Calculated properties

gaseous CH4, name: methane by PBE0-D3(BJ)//ωB97X-D3(BJ) -> IP_vert 14.07 eV, adiabatic ionisation energy 12.38 eV